DFT results

Formula; Space group; Method; Remark; Result
MoKCsO4; P21/m; r2SCAN; -; hole effective mass along b 9.0 m0
RuAlBiO6; P42nm; r2SCAN; -; formation enthalpy -1.66 eV per atom
InAu2La6; Immm; r2SCAN; -; electronic density of states at the Fermi level N(E_F) 1.24 per eV per atom
Ag2MgF5; Pbcn; r2SCAN; metallic, and in good metals electrons carry most of the heat; "ratio of bulk to shear moduli (K/G) 3.41; v_l 3.26 km/s; speed of sound (transverse waves) 1.50 km/s; Debye-averaged speed of sound 1.69 km/s; characteristic Debye temperature Θ 207 K; minimum phonon thermal conductivity 0.59 W/m-K"
PdV2Ti; Ama2; r2SCAN; -; net magnetic moment μ 0.01 μB per atom
Sr2InTeSe5; Cmc21; r²SCAN+rVV10; -; formation enthalpy -1.21 eV per atom
MnNbP; P-62m; r2SCAN; -; "real part of the dielectric function at 633 nm 1.7; Im(ε) at 633 nm 26"
Ta3ZnN; Cmcm; r2SCAN; -; volume 14.2 Å^3/atom
TaHfMg; Cmme; r2SCAN; -; electronic density of states at the Fermi level N(E_F) 0.89 per eV per atom
RhCdBi2O6; R3; r2SCAN; -; volume 13.7 Å^3/atom
NaHSeO4; P21/c; GW (G0W0 from r²SCAN); -; computed bandgap energy 7.72 eV
CoAu2Sn6; P21/c; r2SCAN; -; "Co 3d partial density of states at the Fermi level per eV per Co atom 0.94; Au 5d partial density of states at the Fermi level per eV per Au atom 0.10; Sn 5s partial density of states at the Fermi level per eV per Sn atom 0.086; Sn 5p partial density of states at the Fermi level per eV per Sn atom 0.38"
Cs3CdGe2Br9; P-3m1; r²SCAN+rVV10; -; "electron density-of-states effective mass 0.22 m0; conduction band effective density of states N_c at 300 K 2.6e+18 per cm³; energy separation to the next conduction band 1.43 eV; effective mass (holes) 0.52 m0; m*_DOS,h 2.3 m0; valence band effective density of states N_v at 300 K 8.9e+19 per cm³"
GaCuNiCo; F-43m; r²SCAN + SOC; -; "Co orbital moment for magnetization along [1 −1 1] 0.059 μB; Ni orbital moment for magnetization along [1 −1 1] -0.004 μB; Co orbital moment for magnetization along [110] 0.057 μB; Ni orbital moment for magnetization along [110] 0.005 μB"
InAu3Sc2; P-3m1; r2SCAN; -; "real part of the dielectric function at 633 nm -4.9; Im(ε) at 633 nm 12"
Fe(SeO4)Cl; P4/nmm; r²SCAN+U; -; "average QTAIM charge of Fe 1.95 e; average QTAIM charge of Se 3.05 e; average QTAIM charge of Cl -0.59 e; average QTAIM charge of O -1.10 e"